{"formula": "A15 Nb3Sn", "sg": "Pm-3n", "case": "neutral Sn-on-Nb antisite, 32-atom cell, Nb-rich", "xc": "GGA-PBEsol", "defect formation energy [eV]": 1.12}
{"formula": "WMoSe2Te2", "sg": "P3m1, trigonal", "case": "point defect Se_W× (next to 6 Se), 48-atom supercell, elemental reference states", "xc": "rVV10", "defect formation energy [eV]": 3.56}
{"formula": "TiAgAl2", "sg": "P4/mmm", "case": "neutral Al vacancy, 32-atom cell, from the pure elements", "xc": "PET-OMat-S (machine-learned potential)", "defect formation energy [eV]": 1.72}
{"formula": "SiC", "sg": "I-4m2, tetragonal", "case": "point defect Si_C×, 32-atom supercell at -1.2% equibiaxial strain parallel to (001), Si-rich growth conditions", "xc": "BLYP", "remark": "doubtful: it includes the strain energy of another functional's geometry", "defect formation energy [eV]": 4.62}